Computed values

With Boltzmann equation in PET-MAD, on a structure that the potential relaxed and DFT didn't, we obtain for MgCdS2 [Pmc21] (temperature: 300) a share of the lattice thermal conductivity that is tunnelling between modes at 300 K by the Boltzmann equation in a learned potential of 2.35 %, a share of the heat-carrying phonons' scattering that is by four-phonon collisions at 300 K by the Boltzmann equation in a learned potential of 13.3 %, a free path beyond which half of the heat is carried at 300 K by the Boltzmann equation in a learned potential of 55.0 nm, a lattice thermal conductivity along a at 300 K by the Boltzmann equation in a learned potential of 9.27 W/(m K), a lattice thermal conductivity along b at 300 K by the Boltzmann equation in a learned potential of 3.70 W/(m K) and a lattice thermal conductivity along c at 300 K by the Boltzmann equation in a learned potential of 8.11 W/(m K). Calculations on the copper osmium fluoride CuOsF6 [P-1] with r²SCAN+U yield a computed band gap of 0.36 eV. With r2SCAN meta-GGA, we obtain for F2O10PbTa3TeTl [P2_12_12_1] (temperature: 300) a lattice thermal conductivity in its best direction at 300 K by the Boltzmann equation in r2SCAN of 0.76 W/(m K), a mean lattice thermal conductivity with one isotope of each element at 300 K by the Boltzmann equation in r2SCAN of 0.70 W/(m K), a share of the heat-carrying phonons' scattering that is by four-phonon collisions at 300 K by the Boltzmann equation in r2SCAN of 11.5 %, a free path beyond which half of the heat is carried at 300 K by the Boltzmann equation in r2SCAN of 1.0 nm, a lattice thermal conductivity along a at 300 K by the Boltzmann equation in r2SCAN of 0.62 W/(m K) and a lattice thermal conductivity along b at 300 K by the Boltzmann equation in r2SCAN of 0.76 W/(m K). With r²SCAN+rVV10, we obtain for rosiaite-type O6Sb2Sr a magnetic moment of 0.00 μB per atom. With r2SCAN meta-GGA, we obtain for a (100)-oriented surface of thallium vanadium selenide Tl3VSe4 [I-43m] a surface energy of 0.18 J/m². Calculations on 2H-GaSb with HSE06, on the structure from r²SCAN+rVV10 yield an electronic permittivity in HSE06 of 12.89. Measurements on GaSb (cubic, F-43m) find an electronic permittivity of 14.4. Calculations on the calcium vanadium oxide CaV2O6 [C2/m] with r2SCAN meta-GGA yield a shear modulus of 43 GPa and a Young's modulus of 106 GPa. Calculations on the scandium tantalum nitride Sc4TaN5 [Immm] with r2SCAN meta-GGA yield a bulk modulus of 242 GPa. With HSE06 hybrid DFT, we obtain for HOSc [P2_1/c] a formation energy of -2.29 eV per atom. Calculations on the calcium thorium carbide Ca2Th2C3 [I2_13] with r2SCAN meta-GGA yield a volume of 19.2 Å³ per atom. Calculations on Mn2NSe [Cmcm] with r2SCAN meta-GGA (remark: the magnetic order is undecided) yield a magnetic moment of 0.00 μB per atom. Calculations on Dy2RhCu [Fm-3m] with r2SCAN meta-GGA yield a volume of 20.1 Å³ per atom. Calculations on the iron fluoride FeF4 [I4_1/a] with HSE06 hybrid DFT yield a largest atomic moment of 3.13 μB, a magnetisation of 0.00 T and a lead of parallel spins over the best other order of -16 meV per magnetic atom. Calculations on the Fe-Al compound Fe2Al [P-3m1] with DFT (PBEsol) yield a phonon-limited resistivity at 300 K along the best direction of 7.26 μΩ cm, a mean spin polarisation of a current that phonons alone scatter of 66 %, a size of the mean spin polarisation of a current that phonons alone scatter of 66 % and a largest spin polarisation along any direction of a current that phonons alone scatter of 72 %. Calculations on the magnesium hafnium vanadium oxide Mg12HfV4O18 [P2/m] with r²SCANh yield a largest atomic moment of 2.05 μB and a magnetisation of 0.00 T. Calculations on the Ba-Pt-Zn compound BaPt3Zn2 [P6/mmm] with r2SCAN meta-GGA yield a computed band gap of 0.00 eV. With r2SCAN meta-GGA, we obtain for the hafnium tungsten rhenium nitride HfWRe2N6 [Amm2] a formation energy of -0.77 eV per atom. With at 0 K, r²SCAN+rVV10, we obtain for As4Te3S3 [P1] a largest clamped Pockels coefficient r of 10.59 pm/V, a largest clamped n³r of 380.3 pm/V and a clamped n³r over the permittivity along the field in the best direction of 25.41 pm/V. With HSE06 hybrid DFT, we obtain for Cu2SSe3SiZn [Cm] a magnetic moment of 0.00 μB per atom. With r2SCAN meta-GGA, we obtain for a CSi3Ti5(10-11) slab [P6_3/mcm] a work function of 3.67 eV. Calculations on the lithium bismuth telluride LiBiTe2 [R-3m] (temperature: 300, bands: hse06, carriers: holes, doping: 19) with AMSET without the carriers' screening of phonons (r²SCAN's bands fitted to HSE06's, with spin-orbit coupling) yield a Seebeck coefficient with 10¹⁹ holes per cm³ at 300 K by AMSET of 275 μV/K, a peak power factor with holes at 300 K by AMSET of 19.6 μW/(cm K²), a peak power factor with holes at 300 K by AMSET along the best axis of 20.4 μW/(cm K²), a ratio of the best axis's peak power factor with holes at 300 K by AMSET to the worst axis's at that doping of 1.2 and a peak figure of merit with holes at 300 K for an assumed lattice of 0.27. Calculations on Ca3I2LaS3Se2Y2 [R3m] with r²SCAN+rVV10 yield a width of the clear window above the lowest plasmon of 0.02 eV, a width of the hyperbolic range of photon energy of 0.47 eV, a chroma C* of 11, a lightness L* of 31, a redness a* of 10 and a yellowness b* of -5. Calculations on the iron aluminum silicide Fe3Al2Si3 [P-1] (temperature: 300) with Boltzmann equation in the hybrid HSE06 yield a mean lattice thermal conductivity in HSE06 at 300 K of 13.83 W/(m K), a lattice thermal conductivity in its worst direction at 300 K by the Boltzmann equation in HSE06 of 12.03 W/(m K), a ratio of the best direction's lattice thermal conductivity to the worst's at 300 K by the Boltzmann equation in HSE06 of 1.27, a mean width of the phonons, as a share of their frequency, in HSE06 at 300 K of 0.6 % and a share of the lattice thermal conductivity that is tunnelling between modes at 300 K by the Boltzmann equation in HSE06 of 2.91 %. With r²SCAN, for the best-conducting or the mean polarisation, we obtain for the sodium lanthanum oxide NaLa3O4 [Pm-3m] an energy of the lowest plasmon for the best-conducting or the mean polarisation of 2.35 eV.